Calculations on an additional silicon atom in the amorphous Ru70Ta30 matrix (relaxation started from the biggest holes in the network, averaged over sites) with r2SCAN (remark: a learned potential made the glass) yield a Bader charge of Si (at rest) of 0.37 e, a Bader volume of Si (at rest) of 11.0 Å³, a magnetic moment of Si (at rest) of 0.0 μB and a distance from Si to its nearest atom (at rest) of 2.36 Å.
Calculations on F interstitial near the amorphous HfO2/amorphous InGa3Zn2O8 interface (a-HfO2, distance to interface 1 = 0.1 Å, q = +1: bonds to 1 Hf + 1 Zn, q = -1: bonds to 2 Hf + 1 Zn) with TASK (remark: one site in one model; shallow levels aren't counted) yield a stable charge with the Fermi level at the VBM of amorphous InGa3Zn2O8 of 0.00 e and a stable charge with the Fermi level at the CBM of amorphous InGa3Zn2O8 of -1 e.
With rev-vdW-DF2//r2SCAN+rVV10, we obtain for the etch step (*NH)(*O)2SiF + HF(g) + NH3(g) → (*NH)(*O)SiF2 + *OH + NH3(g) (HF breaking the Si-O back bond, with NH3 as the proton's relay; NH in place of one of the site's O neighbours) on hydroxylated (101) face of α-cristobalite (SiO2) bearing 4.9 Q³ silanols per nm² (simulation cell of 1.63 nm²) (remark: r2SCAN+rVV10 missed its lab check on barriers; a barrierless path may exist; the saddle may be that of another motion) a transition-state energy (relative to the separated reactants) of -0.26 eV and a reverse barrier (from an intermediate) of 0.13 eV.
Calculations on an interstitial H atom adjacent to a N atom occupying a C lattice site (H_i–N_C) in 4H-SiC in P63mc (4H polytype, charge +1, spin 1/2, on the quasi-cubic site of C, about Cs symmetry, nucleus: N with 4 Si at 1.89 to 1.92 Å, part of the defect, 2.3 Å from the atom with the most spin) with HSE06 (remark: this charge is never the stable one) yield an isotropic ¹⁴N hyperfine coupling a of 7.45 MHz, an axial ¹⁴N hyperfine coupling b (A∥ = a + 2b) of 1.26 MHz, a quadrupole coupling eQVzz/h of ¹⁴N of -0.11 MHz, a field-gradient asymmetry η of 0.66, a net spin on the atom (in its Voronoi cell) of 0.022 electrons and a net s spin on the atom (in its PAW sphere) of 0.003 electrons.
With LAK on r2SCAN geometries, we obtain for a Zn atom (with a share of the trapped electrons; neighbours O at 2.03, 2.05 and 2.09 Å; nearest metal In at 2.57 Å; 2.01 Å from the defect) at an O vacancy holding one H (charge -1; as H on metal; the missing O was bonded to 3 In and 1 Zn; nearest metals In at 1.7 Å, Zn at 2.0 Å, In at 2.5 Å, In at 2.7 Å and In at 2.8 Å) in a-InGaZnO4 (low density, 5.53 g/cc) (remark: such values missed their lab check; a learned potential made the glass; it may ionize in a larger cell; metals trap two of the electrons, and in HSE06 such forms are almost never as stable as charge +1) a quadrupole coupling C_Q of ⁶⁷Zn of 18.2 MHz and a field-gradient asymmetry η of 0.56.
Calculations on a freestanding 0.64 nm (001) film of TiSi2 in Fddd (a < b < c setting, 3 atomic planes, ordered Cl adatoms on the top face, coverage 5.1 nm⁻²) with PBEsol on rescaled r2SCAN geometries (remark: this method missed its lab check on elements' work functions) yield a work function (mean of the top and bottom faces) of 4.73 eV.
With PBEsol, we obtain for a single Rh adatom at an A-type step on Rh(111) with Ge in every other edge site (remark: the same calculation in r2SCAN+rVV10 missed its lab check on metal adatoms; the added element's arrangement is assumed; one such structure, met by chance) an adsorption energy from the free atom, once it has entered or rearranged the surface of -6.802 eV.
Calculations on a Si atom (bonded to 3 H and N) of intact adsorbed SiH3(NiPr2) on amorphous HfO2 with 6.7 OH groups/nm² (surface concentration Γ = 0.84 nm⁻²) with r2SCAN+rVV10 (remark: one small patch, and a learned potential made the glass) yield a shortest bond length Si-H of 1.48 Å, a longest bond length Si-H of 1.51 Å, a bond length Si-N of 1.71 Å and a height above the adsorbate-free surface's top heavy atom of -0.8 Å.
Calculations on the gas-phase reaction Ni(CO)3(N2) → Ni(CO)2(N2) + CO with PBE0-D3(BJ) (remark: this method missed its lab check) yield a bond dissociation enthalpy at 298 K of 106.5 kJ/mol and a reaction entropy at 298 K and 1 bar of 154 J/(mol K).
Calculations on amorphous indium gallium oxide (1:5 In:Ga) with one O replaced by N (on a fourfold-coordinated O site with Ga (1.91, 2.06, 2.07 Å) and In (2.33 Å) neighbors in the pristine host) with HSE06 (remark: a learned potential made the glass; not checked against measurements, and a related check on crystals missed; one site in one model) yield a reaction energy of filling the O vacancy (negative if favourable) (from ½N2, charge 0 when empty and -1 when filled, Fermi level at the conduction band minimum) of -0.72 eV and a reaction energy of filling the O vacancy (negative if favourable) (from ½N2, charge +2 when empty and -1 when filled, Fermi level at the conduction band minimum) of -1.05 eV.
Calculations on CHNH2* → CHNH* + H* on the Si-terminated tetragonal WSi2(112) surface with rev-vdW-DF2 (remark: not checked against measurements; the surface itself rearranges) yield a reaction energy (each species adsorbed separately) of -0.33 eV.
Calculations on the gas-phase dissociation c-C2H4O⁺ → C2H3O⁺ (SMILES [CH]1CO1) + H (parent molecule: ethylene oxide) with ωB97M-V//ωB97X-D3(BJ) (remark: not checked against measurements) yield a dissociation energy at 0 K of 1.49 eV.
With DD-r2SCAN, we obtain for a Mn atom occupying a Ga lattice site (Mn_Ga) in alpha-GaN (net magnetization 3 μB (q = +1), 4 μB (q = 0)) a transition level above valence band (+1/0) of 1.03 eV and a transition level below conduction band (+1/0) of 2.66 eV.
Calculations on aqueous [Pd(NO3)(OH)(H2O)2] (square planar, singlet, ligand bound by 1 O; ligand, in any protonation state: nitrate) with ωB97M-V/SMD//B3LYP-D4 with no outer waters yield a Wiberg bond order from Pd to the ligand's O of 0.33, a Wiberg bond order from Pd to hydroxide of 0.56, a lowest Wiberg bond order from Pd to water of 0.24 and a highest Wiberg bond order from Pd to water of 0.28.
Calculations on vacant O site near the boundary between non-crystalline Al2O3 and non-crystalline InGaZnO4 (2.5 Å into the amorphous InGaZnO4 from interface 2, total charge +2, reaction: H in the O vacancy + H on a nearby anion → the vacancy + H2) with r2SCAN + harmonic transition-state theory (remark: one path at one site in one model; an end point may not be fully relaxed; the reactants have a lower arrangement; only H's modes are counted; no tunnelling; not checked against measurements) yield a kinetic isotope effect on the forward rate, hydrogen over deuterium (at 125 °C) of 2.5 and a kinetic isotope effect on the forward rate, hydrogen over deuterium (at 400 °C) of 1.9.
With HISS, we obtain for vacant O site in amorphous In–Ga–Zn oxide (In:Ga:Zn = 2:1:1) (realization no. 4 of the 171-atom cell, electron chemical potential at the CBM, atomic reference ½O2) (remark: a learned potential made the glass; not checked against measurements; the highest saddle's energy is only estimated; corrected for the glass's own relaxation) a lowest formation energy plus long-range migration barrier (charge +2) of 3.81 eV.
Calculations on (111) cleavage of Al in Fm-3m (split where the atomic layer spacing is 2.30 Å) with r2SCAN+rVV10 on r2SCAN geometries (remark: not checked against measurements) yield a relaxed work of separation (both faces together, in the 1×1 cell) of 2.20 J/m², a rigid work of separation (both faces together, unrelaxed) of 2.20 J/m² and a peak traction (in rigid separation, estimated at r2SCAN's peak opening) of 14.1 GPa.
With r2SCAN-D4//ωB97X-D3(BJ), we obtain for the gas-phase ion-pair formation e⁻ + Cu(acac)(C2H4) → Cu(acac)⁻ + C2H4⁺ + e⁻ (acac: acetylacetonato) (remark: not checked against measurements) a thermochemical threshold energy at 0 K of 11.67 eV.
Calculations on a freestanding 0.68 nm (100) film of Mo3Al in Pm-3n (5-layer slab, Al/Mo-terminated on both sides) with RPBE on rescaled r2SCAN geometries (remark: not checked against measurements) yield an excess energy over the bulk crystal (0 K, surplus atoms referred to Al metal) of 0.669 eV/atom and an excess energy per nominal surface area (0 K, surplus atoms referred to Al metal) of 2.37 J/m².
Calculations on a Ga atom (neighbours O at 1.84, 1.86, 1.86 and 1.86 Å; nearest metal Ga at 2.75 Å; 4.21 Å from the defect) at an O vacancy holding one H (charge 0; as H on metal; the missing O was bonded to 3 Ga; nearest metals Ga at 1.6 Å, Ga at 1.7 Å, Ga at 1.9 Å, Zn at 3.2 Å and Ga at 3.3 Å) in amorphous Ga-Zn mixed oxide with a molar Ga-to-Zn ratio of 5:1 with LAK on r2SCAN geometries (remark: a learned potential made the glass; this form is never the stable one in HSE06) yield a net s spin on the atom (in its PAW sphere) of 0.003 electrons, a net p spin on the atom (in its PAW sphere) of 0.003 electrons and a net d spin on the atom (in its PAW sphere) of 0.000 electrons.
With HSE06 on r2SCAN geometries, we obtain for LiNbO3 in R3c (LiNbO3-type structure, in tension along [0001], other stresses relaxed) (remark: the same calculation in r2SCAN missed its lab check; in r2SCAN an instability sets in before the peak) an ideal tensile strength (estimated at r2SCAN's peak strain) of 25.0 GPa.
Calculations on the gas-phase abstraction Co(tmeda)Cl2 + H → Co(tmeda)Cl + HCl (tmeda: tetramethylethylenediamine) with PBE0-D3(BJ)//ωB97X-D3(BJ) (remark: the same calculation in ωB97M-V missed its lab check on activation energies; the saddle lies below the separated products) yield an activation enthalpy at 298 K (from separated reactants, triplet path) of -50.3 kJ/mol.
With rev-vdW-DF2, we obtain for the reaction dmbd* → CH3C(CH)C(CH2)CH3* + H* on Ru(0001) (dmbd: 2,3-dimethylbutadiene) (remark: this method missed its lab check) an activation barrier from the adsorbed reactant of 0.22 eV and an energy of the transition state relative to the gas-phase reactant of -2.32 eV.
Calculations on the monoclinic polymorph of ZrO2 (space group P21/c) (εxx = εyy = +1% referred to the polar phase's (011) plane, this phase's own lowest-energy orientation) with r2SCAN (remark: not checked against measurements) yield a shortest edge of the pseudocubic cell of 5.037 Å, a middle edge of the pseudocubic cell of 5.264 Å and a longest edge of the pseudocubic cell of 5.339 Å.